Relaxed structures from a DFT study of these cases:
- an O vacancy with added F near the interface of Al2O3 on Ga-terminated GaAs(001)
- an O vacancy near the interface of Al2O3 on Ga-terminated GaAs(001)

They can include metastable forms and reference structures, such as a clean host or a free molecule. Learned potentials proposed many of the starting structures, and made any amorphous part.

A periodic cell (Al56As48Ga56H2O94, charge +2), relaxed in r2SCAN:
256
Lattice="11.3358 0 0 0 11.3358 0 -0.0466 0.1965 31.2178" pbc="T T T"
Ga 8.658 8.689 0.174
Ga 8.162 2.731 0.275
O 1.76 4.1 0.257
Ga 5.785 5.481 0.345
Ga 2.572 8.808 0.258
Ga 0.121 11.237 0.332
Ga 5.265 0.462 0.512
Ga 2.862 2.899 1.002
As 9.813 4.275 1.395
As 1.259 7.132 1.487
As 7.057 7.247 1.492
As 4.1 10.041 1.722
As 9.89 10.037 1.756
As 1.333 1.32 1.92
As 6.968 1.442 1.889
As 4.37 4.423 1.985
Ga 8.451 5.717 2.923
Ga 11.213 2.941 3
Ga 5.602 8.581 3.011
Ga 2.686 5.82 3.053
Ga 11.291 8.508 3.062
Ga 8.443 11.353 3.211
Ga 5.701 2.939 3.349
Ga 2.776 11.329 3.305
As 9.844 1.533 4.519
As 1.321 4.317 4.461
As 9.844 7.094 4.456
As 4.158 7.201 4.476
As 6.993 9.927 4.543
As 4.199 1.479 4.627
As 7.135 4.406 4.584
As 1.318 9.897 4.593
Ga 11.252 0.065 5.916
Ga 2.73 2.914 5.942
Ga 11.256 5.708 5.908
Ga 5.583 5.77 5.898
Ga 8.434 8.499 5.912
Ga 5.618 0.041 5.989
Ga 8.472 2.918 5.981
Ga 2.777 8.546 5.982
As 4.183 4.33 7.332
As 9.844 9.958 7.323
As 1.333 1.462 7.362
As 7.039 1.486 7.372
As 9.875 4.309 7.399
As 1.343 7.11 7.356
As 6.999 7.132 7.37
As 4.186 9.968 7.396
Ga 11.263 8.546 8.745
Ga 8.456 11.378 8.749
Ga 5.586 2.896 8.752
Ga 11.264 2.865 8.789
Ga 2.774 5.722 8.763
Ga 8.406 5.697 8.777
Ga 5.604 8.555 8.793
Ga 2.756 11.384 8.782
As 9.85 1.431 10.219
As 4.192 1.463 10.184
As 1.366 4.287 10.164
As 6.984 4.29 10.225
As 4.168 7.149 10.213
As 9.828 7.134 10.169
As 1.348 9.936 10.204
As 7.048 9.977 10.179
Ga 11.268 5.707 11.526
Ga 8.389 2.824 11.609
Ga 2.761 2.874 11.568
Ga 5.57 5.739 11.625
Ga 8.426 8.541 11.594
Ga 11.277 11.339 11.618
Ga 5.634 11.38 11.574
Ga 2.762 8.548 11.66
As 9.87 4.272 12.922
As 1.397 1.421 13.002
As 4.109 4.318 13.007
As 1.311 7.069 13.038
As 4.258 9.979 13.037
As 6.981 1.413 13.094
As 6.972 7.2 13.05
As 9.868 9.893 13.06
Ga 11.256 2.83 14.314
Ga 8.47 5.729 14.257
Ga 2.949 0.144 14.422
Ga 5.514 2.927 14.391
Ga 2.669 5.647 14.487
Ga 11.307 8.494 14.483
Ga 8.392 11.225 14.453
Ga 5.521 8.541 14.58
As 7.012 4.39 15.626
As 9.843 1.392 15.717
As 1.576 9.942 15.763
As 1.219 4.14 15.899
As 9.815 7.01 15.898
As 3.984 7.098 15.934
As 4.144 1.667 16.003
As 7.034 9.936 16.093
Ga 0.26 0.252 16.893
Ga 8.361 2.884 16.887
Ga 5.608 5.723 17.091
Ga 5.861 0.461 17.234
Ga 10.814 5.191 17.213
Ga 8.099 7.996 17.306
Ga 2.983 8.856 17.538
Ga 2.372 2.747 17.578
O 7.125 1.859 17.949
O 9.477 3.965 17.944
O 6.65 7.061 17.996
H 5.024 4.627 18.082
O 1.3 1.245 18.157
O 11.2 10.436 18.343
O 4.467 8.547 18.606
O 4.808 11.312 18.685
O 9.273 8.052 18.915
O 2.777 3.956 18.959
O 11.301 5.316 18.991
Al 10.721 8.978 19.012
O 2.383 10.02 19.164
Al 1.169 11.333 19.521
Al 7.378 2.316 19.649
Al 10.118 3.975 19.645
Al 5.814 7.636 19.558
Al 4.067 9.799 19.837
O 6.46 3.808 20.048
Al 4.318 4.145 20.015
Al 5.102 0.847 20.135
O 9.088 2.396 20.074
Al 1.396 4.869 20.084
O 4.853 6.081 20.153
O 0.348 3.231 20.271
O 1.861 6.741 20.256
O 6.82 0.79 20.396
O 6.089 9.36 20.45
O 7.282 6.922 20.467
O 11.266 8.706 20.631
O 4.314 2.328 20.687
Al 8.802 7.704 20.682
O 10.834 11.332 20.665
O 9.062 4.938 20.805
Al 7.257 5.2 20.837
O 1.831 0.932 20.971
Al 3.44 6.741 21.047
O 3.896 8.469 21.136
Al 9.714 1.244 21.218
O 3.03 4.741 21.247
O 8.719 9.402 21.157
Al 7.299 10.526 21.231
O 4.214 11.081 21.188
Al 0.543 7.136 21.41
Al 0.898 2.291 21.611
O 0.322 5.336 21.635
Al 10.344 9.951 21.675
Al 3.334 1.285 21.871
O 9.877 7.144 22.054
O 8.594 0.317 22.156
Al 5.042 9.275 22.299
Al 10.009 5.272 22.39
O 10.737 1.944 22.498
O 6.76 5.22 22.529
O 2.192 2.758 22.766
O 6.468 10.378 22.849
O 3.54 6.6 22.908
Al 2.981 4.533 23.022
O 1.032 7.721 23.02
O 6.067 7.893 23.044
O 6.679 2.127 23.253
O 9.015 3.873 23.266
Al 5.392 6.206 23.344
O 10.778 9.781 23.346
O 3.996 0.879 23.464
Al 7.229 3.811 23.525
O 4.629 4.415 23.606
O 3.728 9.418 23.599
Al 7.685 0.368 23.744
Al 2.627 7.949 23.825
Al 10.651 7.611 23.866
Al 9.851 2.475 23.955
O 10.648 5.82 24.021
Al 7.175 8.851 24.127
O 1.502 0.722 24.262
Al 5.356 1.616 24.296
O 2.039 4.45 24.544
O 8.292 10.195 24.518
Al 0.404 10.706 24.518
Al 3.101 10.916 24.466
Al 1.558 2.595 24.62
O 8.793 7.815 24.681
O 8.792 1.405 24.805
O 11.168 3.097 24.908
O 1.785 9.709 25.032
O 5.297 6.312 25.087
O 6.459 0.504 25.207
O 6.821 4.238 25.159
Al 5.012 4.472 25.418
Al 10.863 4.803 25.408
O 4.689 2.665 25.514
O 2.314 7.193 25.476
Al 9.501 9.406 25.525
O 11.034 8.201 25.571
O 6.137 8.972 25.634
O 10.621 10.801 25.855
O 4.015 11.418 25.932
Al 2.242 5.466 26.029
O 9.385 5.144 26.322
Al 1.342 8.481 26.261
Al 7.82 1.152 26.423
O 2.034 2.319 26.375
Al 5.855 7.35 26.363
Al 5.669 10.54 26.4
Al 8.957 7.104 26.524
Al 3.717 1.752 26.618
O 3.753 4.87 26.64
Al 7.607 4.576 26.732
O 0.624 5.231 26.73
O 7.336 6.515 26.825
O 7.933 2.787 27.021
O 8.873 8.915 27.096
O 4.613 7.242 27.594
Al 10.557 11.11 27.587
O 6.716 11.49 27.608
O 9.098 0.71 27.799
Al 0.871 2.312 27.79
O 6.038 4.53 27.788
O 2.095 9.025 27.774
O 4.826 9.848 27.855
O 0.723 0.567 28.039
O 10.675 3.172 27.982
O 9.956 6.924 27.998
Al 10.395 5.177 28.114
O 4.348 1.67 28.234
Al 4.493 5.545 28.27
Al 9.014 2.649 28.426
Al 3.749 8.538 28.412
O 11.014 9.702 28.515
O 8.607 4.518 28.724
Al 9.658 8.555 28.783
Al 4.8 11.302 28.812
Al 1.427 10.352 28.949
O 1.871 2.856 29.128
O 2.983 5.431 29.071
Al 7.684 11.455 29.235
Al 6.929 4.841 29.296
O 3.014 11.296 29.326
Al 3.134 1.728 29.558
O 0.082 5.337 29.598
O 5.648 6 29.744
O 8.429 9.841 29.716
Al 1.709 4.594 29.802
O 8.278 1.848 29.875
O 3.529 8.497 30.089
O 6.005 11.442 30.094
H 10.765 0.931 30.406
O 9.779 7.72 30.477
O 1.166 10.122 30.724
O 6.903 4.211 30.931
O 3.948 1.971 31.074
Ga 10.848 6.255 31.158

A periodic cell (Al56As48Ga56H2O94, charge +1, net moment 1 μB), relaxed in r2SCAN:
256
Lattice="11.3358 0 0 0 11.3358 0 -0.0466 0.1965 31.2178" pbc="T T T"
Ga 8.664 8.706 0.161
Ga 2.569 8.825 0.227
Ga 8.163 2.747 0.257
O 1.721 4.089 0.282
Ga 5.796 5.507 0.328
Ga 0.129 11.256 0.313
Ga 5.271 0.472 0.492
Ga 2.865 2.904 0.99
As 9.824 4.288 1.377
As 1.267 7.149 1.47
As 7.074 7.263 1.489
As 4.11 10.048 1.7
As 9.902 10.053 1.743
As 1.346 1.323 1.916
As 6.975 1.454 1.875
As 4.378 4.437 1.958
Ga 8.471 5.731 2.907
Ga 11.229 2.959 2.978
Ga 2.699 5.837 3.027
Ga 11.307 8.525 3.045
Ga 5.618 8.597 2.995
Ga 8.458 0.036 3.193
Ga 5.713 2.957 3.325
Ga 2.797 11.335 3.291
As 1.342 4.333 4.44
As 9.867 7.107 4.438
As 9.865 1.548 4.5
As 4.179 7.21 4.454
As 7.013 9.942 4.526
As 4.219 1.492 4.606
As 7.154 4.418 4.561
As 1.341 9.906 4.576
Ga 11.277 0.08 5.902
Ga 2.753 2.931 5.927
Ga 11.285 5.729 5.896
Ga 5.61 5.786 5.884
Ga 8.462 8.515 5.9
Ga 5.642 0.057 5.976
Ga 8.493 2.933 5.965
Ga 2.805 8.557 5.966
As 1.362 1.475 7.34
As 4.216 4.342 7.308
As 1.377 7.129 7.338
As 7.032 7.144 7.349
As 9.877 9.97 7.304
As 7.066 1.499 7.351
As 9.903 4.325 7.369
As 4.214 9.977 7.371
Ga 8.486 0.054 8.738
Ga 5.621 2.911 8.75
Ga 11.303 8.568 8.749
Ga 2.788 0.056 8.772
Ga 11.291 2.882 8.774
Ga 2.815 5.741 8.752
Ga 8.449 5.715 8.772
Ga 5.64 8.57 8.783
As 1.4 4.307 10.123
As 9.879 1.449 10.188
As 4.232 1.463 10.156
As 7.037 4.299 10.203
As 9.873 7.149 10.153
As 4.215 7.16 10.19
As 1.384 9.963 10.201
As 7.085 9.987 10.156
Ga 2.784 2.874 11.533
Ga -0.011 5.725 11.526
Ga 8.429 2.827 11.625
Ga 5.638 5.758 11.621
Ga 8.477 8.565 11.595
Ga 5.678 11.388 11.58
Ga 11.301 11.38 11.632
Ga 2.815 8.563 11.662
As 4.175 4.288 12.924
As 9.934 4.27 12.902
As 1.407 1.487 12.986
As 1.351 7.1 13.011
As 7.039 7.215 13.033
As 9.892 9.94 13.045
As 4.296 10.005 13.019
As 7.031 1.412 13.097
Ga 8.563 5.736 14.25
Ga 2.903 0.135 14.407
Ga 5.53 2.911 14.398
Ga 11.279 2.866 14.393
Ga 2.757 5.626 14.386
Ga 0.059 8.605 14.481
Ga 8.447 11.251 14.534
Ga 5.627 8.61 14.579
As 7.074 4.38 15.552
As 9.936 1.389 15.817
As 4.139 7.031 15.754
As 9.857 7.105 15.821
As 1.694 9.905 15.753
As 1.353 4.212 15.888
As 4.141 1.628 15.966
As 7.105 9.897 16.134
Ga 8.275 2.81 16.883
Ga 0.351 0.109 16.995
Ga 5.706 5.71 17.055
Ga 5.807 0.364 17.234
Ga 11.243 5.664 17.19
Ga 8.244 7.941 17.481
Ga 2.788 8.02 17.545
Ga 2.427 2.734 17.597
O 7.005 1.754 17.869
H 5.017 4.654 17.979
O 6.623 7.093 17.962
O 1.336 1.286 18.187
O 8.74 3.679 18.416
O 0.013 10.392 18.473
O 4.325 8.424 18.614
O 4.727 11.25 18.688
O 11.242 5.057 18.892
O 9.364 7.783 18.882
O 2.816 3.918 18.987
Al 0.922 8.962 19.042
Al 7.517 2.424 19.501
Al 5.786 7.615 19.552
O 2.228 10.093 19.573
Al 1.082 0.167 19.65
Al 9.997 3.868 19.7
Al 3.999 9.764 19.781
Al 5.186 0.799 20.111
O 6.386 3.793 20.058
Al 4.364 4.082 20.089
Al 1.368 4.757 20.115
O 4.84 6.027 20.169
O 6.899 0.767 20.297
O 9.095 2.331 20.332
O 0.31 3.176 20.35
O 1.829 6.64 20.255
O 6.06 9.336 20.415
O 7.258 6.923 20.471
Al 8.842 7.681 20.537
O 0.1 8.626 20.593
O 4.344 2.26 20.693
Al 7.217 5.202 20.82
O 10.879 11.348 20.77
O 9.025 4.93 20.86
Al 3.424 6.689 21.044
O 1.836 1.021 21.067
O 3.86 8.424 21.131
O 8.75 9.38 21.071
Al 7.334 10.503 21.19
O 4.271 11.039 21.196
O 3.016 4.679 21.278
Al 9.713 1.161 21.389
Al 0.514 7.075 21.432
Al 10.429 9.802 21.511
O 0.291 5.283 21.647
Al 0.87 2.317 21.746
Al 3.394 1.214 21.836
O 9.911 7.16 22.01
O 8.531 0.265 22.223
Al 5.01 9.286 22.242
Al 9.968 5.279 22.398
O 6.716 5.203 22.528
O 10.736 1.89 22.651
O 6.462 10.329 22.835
O 2.128 2.826 22.888
O 3.509 6.569 22.915
O 1.033 7.67 23.038
O 6.011 7.881 23.04
Al 2.927 4.547 23.063
O 6.647 2.126 23.261
O 8.996 3.88 23.32
Al 5.364 6.2 23.337
O 10.747 9.716 23.273
O 3.964 0.882 23.473
Al 7.208 3.806 23.515
O 4.582 4.398 23.631
O 3.698 9.428 23.584
Al 7.635 0.362 23.755
Al 10.627 7.654 23.822
Al 2.618 7.947 23.812
Al 9.816 2.495 24.04
O 10.604 5.852 24.022
Al 7.122 8.876 24.081
O 1.469 0.72 24.292
Al 5.316 1.644 24.287
Al 0.352 10.694 24.443
Al 3.053 10.917 24.459
O 1.98 4.512 24.602
O 8.225 10.212 24.574
Al 1.519 2.612 24.653
O 8.757 7.832 24.669
O 8.733 1.416 24.846
O 11.137 3.118 24.991
O 1.734 9.704 24.997
O 5.27 6.301 25.089
O 6.397 0.515 25.213
O 6.788 4.224 25.16
Al 4.975 4.473 25.417
Al 10.877 4.848 25.406
O 4.658 2.667 25.532
O 2.317 7.221 25.497
Al 9.454 9.404 25.511
O 10.994 8.193 25.572
O 6.094 8.971 25.618
O 10.592 10.796 25.814
O 3.962 11.406 25.945
Al 2.233 5.508 26.06
Al 1.307 8.498 26.237
O 9.382 5.15 26.332
Al 5.838 7.352 26.345
Al 7.773 1.171 26.425
O 2.018 2.332 26.4
Al 5.63 10.537 26.369
Al 8.953 7.109 26.502
Al 3.689 1.741 26.617
Al 7.59 4.589 26.706
O 3.739 4.884 26.675
O 0.606 5.279 26.771
O 7.327 6.519 26.81
O 7.919 2.803 27.046
O 8.853 8.922 27.1
Al 10.533 11.106 27.544
O 6.664 0.174 27.617
O 4.604 7.244 27.598
O 9.063 0.694 27.803
Al 0.857 2.315 27.797
O 6.051 4.543 27.811
O 2.078 9.041 27.756
O 4.821 9.85 27.85
O 0.693 0.569 28.027
O 10.673 3.178 28.004
O 9.934 6.933 28.002
Al 10.406 5.194 28.104
O 4.347 1.692 28.229
Al 4.512 5.55 28.281
Al 9.011 2.676 28.434
Al 3.736 8.553 28.39
O 10.999 9.714 28.5
O 8.638 4.53 28.768
Al 9.648 8.563 28.762
Al 4.836 11.328 28.772
Al 1.417 10.37 28.915
O 1.854 2.843 29.15
O 3.059 5.371 29.17
Al 7.694 11.466 29.214
Al 6.961 4.876 29.296
O 3.021 11.3 29.302
Al 3.138 1.726 29.547
O 0.109 5.361 29.592
O 5.704 6.061 29.742
O 8.422 9.851 29.718
Al 1.716 4.581 29.821
O 8.287 1.857 29.88
O 3.51 8.478 30.07
O 6.012 11.457 30.09
H 10.765 0.971 30.412
O 9.787 7.737 30.475
O 1.165 10.142 30.702
O 6.9 4.227 30.93
O 3.946 1.974 31.07
Ga 10.856 6.273 31.135

A periodic cell (Al56As48Ga56H2O94, charge -1, net moment 1 μB), relaxed in r2SCAN:
256
Lattice="11.3358 0 0 0 11.3358 0 -0.0466 0.1965 31.2178" pbc="T T T"
Ga 8.656 8.702 0.164
Ga 2.563 8.822 0.231
Ga 8.157 2.747 0.267
O 1.72 4.087 0.27
Ga 5.789 5.504 0.334
Ga 0.121 11.254 0.316
Ga 5.264 0.469 0.498
Ga 2.855 2.902 0.996
As 9.814 4.287 1.38
As 1.258 7.148 1.472
As 7.064 7.26 1.489
As 4.101 10.044 1.7
As 9.891 10.052 1.741
As 1.333 1.322 1.914
As 6.966 1.451 1.877
As 4.367 4.435 1.96
Ga 8.458 5.727 2.917
Ga 11.216 2.953 2.991
Ga 2.69 5.833 3.04
Ga 5.606 8.593 3.005
Ga 11.292 8.522 3.052
Ga 8.446 0.031 3.202
Ga 5.699 2.953 3.334
Ga 2.781 11.331 3.294
As 1.328 4.329 4.444
As 9.85 7.106 4.439
As 9.849 1.544 4.506
As 4.165 7.209 4.46
As 6.999 9.938 4.529
As 4.202 1.487 4.607
As 7.138 4.415 4.565
As 1.323 9.905 4.579
Ga 11.261 0.075 5.915
Ga 2.737 2.922 5.937
Ga 11.267 5.724 5.9
Ga 5.593 5.779 5.895
Ga 8.443 8.51 5.91
Ga 5.622 0.053 5.982
Ga 8.476 2.929 5.974
Ga 2.782 8.553 5.973
As 1.344 1.471 7.348
As 4.195 4.336 7.314
As 1.351 7.125 7.339
As 9.856 9.965 7.31
As 7.045 1.495 7.353
As 9.886 4.324 7.372
As 7.012 7.141 7.356
As 4.191 9.974 7.372
Ga 8.463 11.387 8.742
Ga 5.599 2.904 8.757
Ga 11.271 2.881 8.781
Ga 2.787 5.734 8.753
Ga 8.432 5.711 8.779
Ga 5.61 8.564 8.787
Ga 11.28 8.561 8.759
Ga 2.766 11.382 8.783
As 1.377 4.305 10.133
As 9.858 1.445 10.186
As 4.208 1.457 10.162
As 7.016 4.294 10.202
As 9.851 7.144 10.165
As 4.179 7.155 10.188
As 1.362 9.952 10.208
As 7.055 9.983 10.152
Ga 2.758 2.867 11.54
Ga 11.305 5.723 11.546
Ga 8.414 2.827 11.621
Ga 5.607 5.755 11.607
Ga 8.438 8.563 11.594
Ga 5.652 11.379 11.585
Ga 11.279 11.378 11.628
Ga 2.781 8.543 11.675
As 4.156 4.285 12.921
As 9.907 4.263 12.912
As 1.379 1.482 12.992
As 1.327 7.092 13.042
As 7 7.203 13.023
As 9.863 9.939 13.028
As 4.266 9.993 13.023
As 7.013 1.409 13.091
Ga 8.545 5.754 14.243
Ga 2.866 0.123 14.396
Ga 5.51 2.902 14.385
Ga 11.279 2.888 14.415
Ga 2.718 5.572 14.408
Ga 11.305 8.582 14.493
Ga 8.43 11.249 14.52
Ga 5.6 8.597 14.576
As 7.063 4.368 15.541
As 1.654 9.88 15.737
As 9.921 1.383 15.819
As 4.123 6.996 15.76
As 9.87 7.033 15.822
As 1.283 4.26 15.926
As 4.12 1.617 15.954
As 7.096 9.886 16.121
Ga 8.269 2.812 16.872
Ga 0.35 0.109 16.982
Ga 5.707 5.694 17.046
Ga 5.802 0.359 17.195
Ga 0.253 6.053 17.381
Ga 8.276 7.905 17.427
Ga 2.398 2.768 17.549
Ga 2.79 8.041 17.516
O 6.984 1.754 17.875
H 5.04 4.645 18.011
O 6.654 7.062 17.958
O 1.34 1.295 18.181
O 8.714 3.649 18.439
O 0.037 10.401 18.482
O 4.365 8.399 18.631
O 4.752 11.216 18.678
O 11.268 5.041 18.931
O 9.362 7.816 18.873
O 2.82 3.903 18.991
Al 0.963 8.971 19.02
Al 7.546 2.435 19.485
Al 5.822 7.6 19.529
Al 1.101 0.18 19.636
O 2.249 10.114 19.596
Al 10.018 3.878 19.676
Al 4.011 9.749 19.763
Al 5.227 0.782 20.076
O 6.401 3.787 20.078
Al 4.38 4.071 20.063
Al 1.375 4.733 20.107
O 4.876 6.026 20.182
O 6.934 0.749 20.297
O 1.855 6.62 20.263
O 9.109 2.339 20.354
O 0.317 3.155 20.378
O 6.086 9.317 20.45
O 7.283 6.922 20.479
Al 8.861 7.689 20.521
O 0.135 8.62 20.581
O 4.373 2.236 20.666
Al 7.231 5.201 20.82
O 10.902 11.354 20.78
O 9.042 4.93 20.867
Al 3.45 6.685 21.03
O 1.86 1.012 21.084
O 3.852 8.427 21.144
O 8.778 9.382 21.085
Al 7.361 10.501 21.192
O 4.318 11.025 21.19
O 3.054 4.665 21.278
Al 9.731 1.163 21.394
Al 0.542 7.066 21.42
Al 10.465 9.796 21.493
O 0.328 5.276 21.683
Al 3.44 1.181 21.799
Al 0.888 2.302 21.762
O 9.939 7.164 22.004
O 8.549 0.271 22.236
Al 5.032 9.29 22.215
Al 9.993 5.28 22.389
O 6.729 5.207 22.535
O 10.754 1.87 22.678
O 6.483 10.331 22.847
O 2.118 2.848 22.909
O 3.524 6.566 22.914
O 1.051 7.676 23.033
O 6.018 7.885 23.048
Al 2.93 4.551 23.055
O 6.66 2.135 23.266
O 9.013 3.883 23.331
Al 5.374 6.202 23.33
O 10.76 9.716 23.27
O 3.973 0.893 23.461
Al 7.226 3.813 23.515
O 4.584 4.397 23.639
O 3.716 9.439 23.583
Al 7.643 0.368 23.755
Al 10.647 7.664 23.802
Al 2.643 7.952 23.79
Al 9.827 2.495 24.044
O 10.605 5.865 24.027
Al 7.125 8.892 24.077
O 1.48 0.731 24.3
Al 5.321 1.659 24.279
Al 0.36 10.706 24.433
Al 3.062 10.927 24.447
O 1.982 4.531 24.608
O 8.229 10.225 24.592
Al 1.523 2.627 24.653
O 8.759 7.842 24.669
O 8.738 1.423 24.856
O 11.142 3.124 25.006
O 1.741 9.719 24.99
O 5.28 6.304 25.087
O 6.397 0.525 25.213
O 6.797 4.229 25.163
Al 4.982 4.479 25.415
Al 10.887 4.858 25.402
O 4.666 2.672 25.537
O 2.334 7.235 25.49
Al 9.466 9.407 25.503
O 11.003 8.198 25.564
O 6.098 8.979 25.622
O 10.603 10.8 25.809
O 3.963 11.413 25.941
Al 2.24 5.523 26.057
Al 1.318 8.509 26.219
O 9.39 5.154 26.333
Al 5.845 7.358 26.34
Al 7.775 1.174 26.422
O 2.023 2.342 26.401
Al 5.631 10.546 26.364
Al 8.959 7.118 26.493
Al 3.692 1.745 26.613
Al 7.597 4.594 26.709
O 3.745 4.894 26.673
O 0.612 5.292 26.773
O 7.334 6.527 26.811
O 7.917 2.806 27.05
O 8.864 8.931 27.097
Al 10.533 11.107 27.539
O 6.666 0.178 27.617
O 4.611 7.253 27.596
O 2.077 9.049 27.746
O 9.066 0.698 27.801
Al 0.856 2.319 27.791
O 6.052 4.55 27.808
O 4.819 9.858 27.847
O 0.692 0.574 28.021
O 10.672 3.182 28.005
O 9.936 6.94 27.997
Al 10.408 5.202 28.099
O 4.346 1.698 28.228
Al 4.513 5.558 28.279
Al 9.011 2.679 28.436
Al 3.733 8.56 28.382
O 10.998 9.72 28.503
O 8.634 4.536 28.763
Al 9.647 8.567 28.762
Al 4.833 11.333 28.771
Al 1.414 10.372 28.915
O 1.854 2.849 29.142
O 3.051 5.383 29.158
Al 7.691 11.468 29.215
Al 6.957 4.878 29.297
O 3.017 11.306 29.295
Al 3.134 1.73 29.546
O 0.105 5.366 29.589
O 5.697 6.059 29.742
O 8.417 9.851 29.713
Al 1.714 4.588 29.815
O 8.283 1.859 29.878
O 3.497 8.485 30.059
O 6.008 11.458 30.088
H 10.762 0.959 30.401
O 9.78 7.737 30.47
O 1.164 10.145 30.699
O 6.892 4.221 30.925
O 3.941 1.974 31.067
Ga 10.851 6.271 31.143
